{"compound": "GeSi5N8", "space_group": "R-3m", "system": "at 9 GPa", "method": "PET-OMAD-S (machine-learned potential)", "cell volume per atom [Å^3/atom]": 8.3}